| formula | method | shear modulus G [GPa] | modulus of elasticity in tension [GPa] |
|---|---|---|---|
| anti-NiAs-type CrH | PBE | 160 | 395 |